First-principles data

HfTa2C2 (Immm), (010) surface, 8.6 Å film; GGA-PBEsol; density of electronic states g(E) within roughly 0.2 eV on either side of the Fermi level: 0.369 states/eV per atom
ClCsF2 (#58), V_F^0, simulation box of 32 atoms; GGA-PBEsol; net spin magnetic moment per cell: 1 μ_B; largest local spin magnetic moment μ_spin: 0.450 μ_B
pyrochlore Ca2Nb2O7, Rh_Nb, 1 out of 8; HSE; calculated widest band gap in the vicinity of the Fermi level: 1.559 eV; calculated energy gap between occupied and unoccupied states: 0.146 eV; net spin magnetic moment per cell: 2 μ_B; largest local spin magnetic moment μ_spin: 1.024 μ_B [experiment: undoped Ca2Nb2O7 (phase not stated): band gap = 4.3 eV (powder)]
Cd4HgSe8Zn3 (#156); HSE; calculated widest band gap in the vicinity of the Fermi level: 1.116 eV; calculated energy gap between occupied and unoccupied states: 1.116 eV
Hf2N6Sc3Zr (#12); HSEsol; density of electronic states g(E) within roughly 0.4 eV on either side of the Fermi level: 0.207 states/eV per atom
GeS4Sc5(100) (#87), 8.2 Å slab; GGA-PBEsol; calculated bandgap energy: 0.0 eV
CaIrRhSn2 (#129), In_Sn (5-fold site), 12.5% In substitution; HLE17; density of electronic states g(E) within roughly 0.4 eV on either side of the Fermi level: 0.486 states/eV per atom
Ag5Cu4 (I4mm); BEEF-vdW; density of electronic states g(E) within roughly 0.4 eV on either side of the Fermi level: 0.284 states/eV per atom